binary-encounter-Bethe (BEB) theory on Hartree-Fock orbitals with an ωB97M-V threshold predicts that gaseous SnH3(SiH3) (name: trihydrido(silyl)tin) (remark: not checked against measurements) has a total electron-impact ionization cross section Q_ion(12 eV) of 0.385 Å², a total electron-impact ionization cross section Q_ion(15 eV) of 1.96 Å², a total electron-impact ionization cross section Q_ion(20 eV) of 4.58 Å², a total electron-impact ionization cross section Q_ion(30 eV) of 7.88 Å², a total electron-impact ionization cross section Q_ion(50 eV) of 9.67 Å² and a total electron-impact ionization cross section Q_ion(70 eV) of 9.57 Å². binary-encounter-Bethe (BEB) theory on Hartree-Fock orbitals with an ωB97M-V threshold predicts that gaseous InFI2 (name: fluorodiiodoindium) (remark: not checked against measurements) has a total electron-impact ionization cross section Q_ion(12 eV) of 0.909 Å², a total electron-impact ionization cross section Q_ion(15 eV) of 3.28 Å², a total electron-impact ionization cross section Q_ion(20 eV) of 6.66 Å², a total electron-impact ionization cross section Q_ion(30 eV) of 10.6 Å², a total electron-impact ionization cross section Q_ion(50 eV) of 13.4 Å² and a total electron-impact ionization cross section Q_ion(70 eV) of 13.8 Å². binary-encounter-Bethe (BEB) theory on Hartree-Fock orbitals with an ωB97M-V threshold gives gaseous ZnMe(CF3) (name: methyl(trifluoromethyl)zinc) (remark: not checked against measurements) a total electron-impact ionization cross section Q_ion(12 eV) of 0.159 Å², a total electron-impact ionization cross section Q_ion(15 eV) of 0.581 Å², a total electron-impact ionization cross section Q_ion(20 eV) of 1.96 Å², a total electron-impact ionization cross section Q_ion(30 eV) of 4.84 Å², a total electron-impact ionization cross section Q_ion(50 eV) of 7.94 Å² and a total electron-impact ionization cross section Q_ion(70 eV) of 9.15 Å². binary-encounter-Bethe (BEB) theory on Hartree-Fock orbitals with an ωB97M-V threshold gives gaseous FeOCl (name: chlorooxoiron) (remark: not checked against measurements; its ionization threshold is unsure; Hartree-Fock's electronic state may differ from DFT's; a ground state's spin is unsure) a total electron-impact ionization cross section Q_ion(12 eV) of 0.0375 Å², a total electron-impact ionization cross section Q_ion(15 eV) of 0.773 Å², a total electron-impact ionization cross section Q_ion(20 eV) of 2.31 Å², a total electron-impact ionization cross section Q_ion(30 eV) of 4.48 Å², a total electron-impact ionization cross section Q_ion(50 eV) of 6.47 Å² and a total electron-impact ionization cross section Q_ion(70 eV) of 7.06 Å². binary-encounter-Bethe (BEB) theory on Hartree-Fock orbitals with an ωB97M-V threshold predicts that gaseous MgFCl (name: chlorofluoromagnesium) (remark: not checked against measurements) has a total electron-impact ionization cross section Q_ion(12 eV) of 0.0272 Å², a total electron-impact ionization cross section Q_ion(15 eV) of 0.795 Å², a total electron-impact ionization cross section Q_ion(20 eV) of 2.38 Å², a total electron-impact ionization cross section Q_ion(30 eV) of 4.44 Å², a total electron-impact ionization cross section Q_ion(50 eV) of 6.08 Å² and a total electron-impact ionization cross section Q_ion(70 eV) of 6.44 Å². binary-encounter-Bethe (BEB) theory on Hartree-Fock orbitals with an ωB97M-V threshold predicts that gaseous SnCl4(thf) (name: tetrachloro(tetrahydrofuran)tin) (remark: not checked against measurements) has a total electron-impact ionization cross section Q_ion(12 eV) of 0.272 Å², a total electron-impact ionization cross section Q_ion(15 eV) of 2.54 Å², a total electron-impact ionization cross section Q_ion(20 eV) of 8.39 Å², a total electron-impact ionization cross section Q_ion(30 eV) of 16.9 Å², a total electron-impact ionization cross section Q_ion(50 eV) of 24.2 Å² and a total electron-impact ionization cross section Q_ion(70 eV) of 25.8 Å². binary-encounter-Bethe (BEB) theory on Hartree-Fock orbitals with an ωB97M-V threshold gives gaseous SrCl2 (name: strontium dichloride) (remark: not checked against measurements) a total electron-impact ionization cross section Q_ion(12 eV) of 0.855 Å², a total electron-impact ionization cross section Q_ion(15 eV) of 3.14 Å², a total electron-impact ionization cross section Q_ion(20 eV) of 6.07 Å², a total electron-impact ionization cross section Q_ion(30 eV) of 9.17 Å², a total electron-impact ionization cross section Q_ion(50 eV) of 11.1 Å² and a total electron-impact ionization cross section Q_ion(70 eV) of 11.0 Å². binary-encounter-Bethe (BEB) theory on Hartree-Fock orbitals with an ωB97M-V threshold gives gaseous ZnMe(hfac) (name: (hexafluoroacetylacetonato)(methyl)zinc) (remark: not checked against measurements) a total electron-impact ionization cross section Q_ion(12 eV) of 0.347 Å², a total electron-impact ionization cross section Q_ion(15 eV) of 1.15 Å², a total electron-impact ionization cross section Q_ion(20 eV) of 3.45 Å², a total electron-impact ionization cross section Q_ion(30 eV) of 9.20 Å², a total electron-impact ionization cross section Q_ion(50 eV) of 15.9 Å² and a total electron-impact ionization cross section Q_ion(70 eV) of 18.7 Å².